Simulation summary

Crystal  Case  Functional  Remark  C_Q (e²qQ/h) of ¹⁷O [MHz]  EFG tensor asymmetry
amorphous-phase InGaZnO₄  O atom (bonded to 1 In, 1 Ga and 1 Zn; 3.09 Å from the defect) at interstitial H (charge +1; as a hydroxyl; nearest metals In at 2.4 Å, In at 2.7 Å, Zn at 2.8 Å, Ga at 2.8 Å and In at 2.9 Å)  r2SCAN  such values missed their lab check; a learned potential made the glass  5.09  0.24